[PBEsol] GeSi4C4Sn [Imm2], -3% biaxial strain in the (001) plane (remark: doubtful: the k-mesh, or the interpolation on it, may be too coarse): density of states within about 0.2 eV of the Fermi level = 0.156 states/eV per atom
[SCAN] Heusler LiAg2In [Fm-3m], +2% uniaxial strain along [111], other dimensions held: density of states within about 0.2 eV of the Fermi level = 0.271 states/eV per atom, mean Fermi velocity = 12.78 10⁵ m/s
[PBE] WNb3 [P4/mmm, no. 123], under biaxial strain of -0.8% in the (100) plane: density of states within about 0.2 eV of the Fermi level = 1.071 states/eV per atom
[PBE] Ga2Al3 [C2/m, no. 12], -3.6% equibiaxial strain in (001), other strain components zero: density of states within about 0.2 eV of the Fermi level = 0.384 states/eV per atom, mean in-plane stress, positive in tension = -6.369 GPa
[PBE] CrMnO4 [Cmmm], -2.25% uniaxial strain along [100], other dimensions held: density of states within about 0.2 eV of the Fermi level = 0.296 states/eV per atom, spin polarisation near the Fermi level = -63.18 %, largest spin moment on one atom = 2.361 μB
[rSCAN] YCI, 2D form, -1.2% in-plane biaxial strain: density of states within about 0.2 eV of the Fermi level = 0.311 states/eV per atom
[PBEsol] NbS2, sheet: density of states within about 0.2 eV of the Fermi level = 0.839 states/eV per atom, mean in-plane Young's modulus of the sheet = 93.53 N/m
[LDA] NbSSe [P6_3mc, no. 186]: density of states within about 0.2 eV of the Fermi level = 0.896 states/eV per atom
[PBE+D3(BJ)] SnSSe [P6_3mc, no. 186]: density of states within about 0.2 eV of the Fermi level = 0.388 states/eV per atom
[PBEsol] In4GaAsSb4 [R-3m, no. 166]: density of states within about 0.2 eV of the Fermi level = 0.583 states/eV per atom
[r2SCAN] Mo3Ir [Pm-3n], +2.4% biaxial strain in the (001) plane, other dimensions held: density of states within about 0.2 eV of the Fermi level = 1.175 states/eV per atom
[PBEsol] InSn [P6_3/mmc, no. 194] (remark: doubtful): density of states within about 0.2 eV of the Fermi level = 0.548 states/eV per atom, mean Fermi velocity = 10.85 10⁵ m/s
[PBEsol] WTa5 [P2/m]: density of states within about 0.2 eV of the Fermi level = 1.063 states/eV per atom
[WC] IrNiSi [F-43m, no. 216]: density of states within about 0.2 eV of the Fermi level = 0.866 states/eV per atom, mean Fermi velocity = 3.489 10⁵ m/s
[PBEsol] Mn6MgInC2 [Fm-3m, no. 225], ↑↓↑↓ spin stacking of (111) planes: density of states within about 0.2 eV of the Fermi level = 0.971 states/eV per atom, spin polarisation near the Fermi level = 0.95 %, largest spin moment on one atom = 1.814 μB, energy relative to the ferromagnetic start = 17.50 meV per Mn atom
[RPBE] Li2AuCuCd4 [R3m, no. 160], at the lattice parameters of Li2AuAgCd4: density of states within about 0.2 eV of the Fermi level = 0.303 states/eV per atom